ScGeMoO6 (P42nm, tetragonal) / r2SCAN+U / G 114 GPa / Young's modulus E 293 GPa / Poisson's ratio σ 0.29 / mass density 5.31 g cm⁻³ / bulk modulus 232 GPa / universal anisotropy 0.97
Cs3NaW2O8 (P-3m1, trigonal) / r2SCAN meta-GGA / G 12.0 GPa / Young's modulus E 31.2 GPa / Poisson's ratio σ 0.31 / mass density 5.27 g cm⁻³ / bulk modulus 26.6 GPa / universal anisotropy 2.0
MnPd2Zn (I4/mmm) / r2SCAN meta-GGA / G 62.1 GPa / Young's modulus E 164 GPa / Poisson's ratio σ 0.32 / mass density 9.64 g cm⁻³ / bulk modulus 151 GPa / universal anisotropy 0.97
YB (Cmcm, orthorhombic) / r2SCAN+rVV10 / G 51.5 GPa / Young's modulus E 125 GPa / Poisson's ratio σ 0.21 / mass density 4.53 g cm⁻³ / bulk modulus 69.2 GPa / universal anisotropy 1.3
kröhnkite-type Na2Fe(SO4)2·2H2O / r2SCAN+U / G 22.0 GPa / Young's modulus E 57.0 GPa / Poisson's ratio σ 0.29 / mass density 2.83 g cm⁻³ / bulk modulus 45.7 GPa / universal anisotropy 0.58
UIr2 (Fd-3m, cubic) / r2SCAN meta-GGA / G 100 GPa / Young's modulus E 260 GPa / Poisson's ratio σ 0.30 / mass density 19.4 g cm⁻³ / bulk modulus 213 GPa / universal anisotropy 0.28 [measured: density = 19.62 g/cm³ (MgCu2 type (C15), 293 K, X-ray powder diffraction)]
CaZrPt (P4/nmm, tetragonal) / r2SCAN meta-GGA / G 26.0 GPa / Young's modulus E 69.6 GPa / Poisson's ratio σ 0.34 / mass density 7.05 g cm⁻³ / bulk modulus 71.1 GPa / universal anisotropy 0.39
Cu3Mo2O9 (P-1) / r2SCAN meta-GGA / G 25.2 GPa / Young's modulus E 64.5 GPa / Poisson's ratio σ 0.28 / mass density 4.65 g cm⁻³ / bulk modulus 37.2 GPa / universal anisotropy 3.2
TaCr2B6 (P6/mmm) / r2SCAN meta-GGA / G 215 GPa / Young's modulus E 502 GPa / Poisson's ratio σ 0.17 / mass density 7.71 g cm⁻³ / bulk modulus 248 GPa / universal anisotropy 0.21
Ta2CrMn8Al (Cm, monoclinic) / r2SCAN meta-GGA / G 87.1 GPa / Young's modulus E 194 GPa / Poisson's ratio σ 0.11 / mass density 8.70 g cm⁻³ / bulk modulus 83.1 GPa / universal anisotropy 0.08
Ba2NF (R-3m, rhombohedral) / r2SCAN meta-GGA / G 25.1 GPa / Young's modulus E 65.0 GPa / Poisson's ratio σ 0.29 / mass density 5.57 g cm⁻³ / bulk modulus 51.8 GPa / universal anisotropy 0.23
PtAg5Zn6 (Immm, orthorhombic) / r2SCAN meta-GGA / G 28.0 GPa / Young's modulus E 77.7 GPa / Poisson's ratio σ 0.39 / mass density 10.2 g cm⁻³ / bulk modulus 113 GPa / universal anisotropy 8.5